formula	space group	case	method	result	experiment
AgPbSn2Bi2	P4bm	no spin	r2SCAN+rVV10	density 9.43 g/cm³; cohesive energy 2.96 eV/atom; states at Fermi level 0.442 per eV per atom	-
CuIn2Si2N5	#36	-	r2SCAN meta-GGA	density 5.62 g/cm³; energy above competing phases 61 meV/atom; cohesive energy 4.78 eV/atom	-
Ca3Sb	I-4	-	r2SCAN meta-GGA	density 2.93 g/cm³; energy above competing phases 75 meV/atom; cohesive energy 2.92 eV/atom; states at Fermi level 0.37 per eV per atom	-
Cu3FeGaRh3O9	#156	-	r2SCAN+U	density 6.57 g/cm³; energy above competing phases 28 meV/atom	-
Bi2MnHfS6	#60	-	r2SCAN+rVV10	density 6.38 g/cm³; energy above competing phases 39 meV/atom; cohesive energy 4.32 eV/atom	-
BaGe2P2	P42mc	-	r2SCAN meta-GGA	density 4.57 g/cm³; energy above competing phases -21 meV/atom; cohesive energy 3.94 eV/atom	density 4.6 g/cm³ (single crystal, measured density)
InTi2RuO5	#11	-	r2SCAN+U	density 5.44 g/cm³; energy above competing phases 107 meV/atom; states at Fermi level 0.14 per eV per atom	-
CuCo2Se2	#115	-	r2SCAN meta-GGA	density 6.46 g/cm³; energy above competing phases 199 meV/atom; cohesive energy 3.73 eV/atom; states at Fermi level 0.55 per eV per atom	-
Rh2PdSi3	P21/c	-	r2SCAN meta-GGA	density 7.78 g/cm³; energy above competing phases -10 meV/atom; cohesive energy 5.60 eV/atom; states at Fermi level 0.12 per eV per atom	-
MgIrO4	Pnc2	-	r2SCAN meta-GGA	density 7.28 g/cm³; energy above competing phases 53 meV/atom; cohesive energy 4.82 eV/atom	-
Ca2TaWO6	#14	-	r2SCAN meta-GGA	density 7.40 g/cm³; energy above competing phases 171 meV/atom; cohesive energy 6.57 eV/atom	-
HfRu2Se6	#6	-	r2SCAN+rVV10	density 7.75 g/cm³; energy above competing phases 50 meV/atom; cohesive energy 4.86 eV/atom; states at Fermi level 0.03 per eV per atom	-
TiRu3O6	#2	-	r2SCAN+U	density 6.76 g/cm³; energy above competing phases 110 meV/atom; states at Fermi level 0.37 per eV per atom	-
CdAuS2	#65	-	r2SCAN meta-GGA	density 7.68 g/cm³; cohesive energy 2.98 eV/atom; states at Fermi level 0.051 per eV per atom	-
Bi2TeSe6	#166	-	r2SCAN+rVV10	density 6.81 g/cm³; energy above competing phases 136 meV/atom; cohesive energy 2.76 eV/atom; states at Fermi level 0.48 per eV per atom	-
perovskite-type RbNbO3	Amm2	-	r2SCAN meta-GGA	density 5.45 g/cm³; energy above competing phases 28 meV/atom; cohesive energy 5.84 eV/atom	-
Fe4Rh3Ir9	#111	-	r2SCAN meta-GGA	density 17.18 g/cm³; energy above competing phases 15 meV/atom; cohesive energy 6.31 eV/atom; states at Fermi level 0.69 per eV per atom	-
V2SiO6	#14	-	r2SCAN+U	density 3.49 g/cm³; energy above competing phases 47 meV/atom	-
Ca9Sn3O	#123	-	r2SCAN meta-GGA	density 3.37 g/cm³; energy above competing phases 40 meV/atom; cohesive energy 3.42 eV/atom	-
TiIrF5	#65	-	r2SCAN+U+rVV10	density 4.87 g/cm³; energy above competing phases 130 meV/atom; states at Fermi level 0.12 per eV per atom	-
ErMn2Ge2	I4/mmm	-	r2SCAN meta-GGA	density 7.91 g/cm³; energy above competing phases -39 meV/atom; states at Fermi level 0.51 per eV per atom	-
Ti2MoFe6	#141	-	r2SCAN meta-GGA	density 7.40 g/cm³; energy above competing phases 76 meV/atom; cohesive energy 4.85 eV/atom; states at Fermi level 0.67 per eV per atom	-
Zr4Mn	#87	-	r2SCAN meta-GGA	density 6.60 g/cm³; energy above competing phases 118 meV/atom; cohesive energy 5.13 eV/atom; states at Fermi level 1.17 per eV per atom	-
TiMoF8	#147	-	r2SCAN+U+rVV10	density 3.32 g/cm³; energy above competing phases 13 meV/atom	-
YSc2Ge	P21/c	-	r2SCAN meta-GGA	density 4.41 g/cm³; energy above competing phases 38 meV/atom; cohesive energy 4.61 eV/atom; states at Fermi level 0.71 per eV per atom	-
CsFeMoO5	P3121	-	r2SCAN meta-GGA	density 3.57 g/cm³; energy above competing phases 56 meV/atom; cohesive energy 5.17 eV/atom	-
Sr8Ti8C9	P4/nmm	-	r2SCAN meta-GGA	density 3.15 g/cm³; cohesive energy 5.25 eV/atom; states at Fermi level 0.358 per eV per atom	-
Ba3LaCuAs4	#6	-	r2SCAN meta-GGA	density 5.35 g/cm³; energy above competing phases 49 meV/atom; cohesive energy 4.06 eV/atom; states at Fermi level 0.02 per eV per atom	-
LaGaTe3	P-1	-	r2SCAN+rVV10	density 6.24 g/cm³; energy above competing phases 33 meV/atom; cohesive energy 4.07 eV/atom; states at Fermi level 0.05 per eV per atom	LaGaTe3 (hexagonal): density 6.41 g/cm³ (X-ray density)
Ca3ScAlSb4	#62	-	r2SCAN meta-GGA	density 4.29 g/cm³; energy above competing phases 37 meV/atom; cohesive energy 3.68 eV/atom	-
ZnGa2SiO6	#14	-	r2SCAN meta-GGA	density 5.29 g/cm³; energy above competing phases 67 meV/atom; cohesive energy 5.13 eV/atom	-
AlMo4N8	#147	ISPIN = 1	r2SCAN meta-GGA	density 4.74 g/cm³; cohesive energy 5.43 eV/atom	-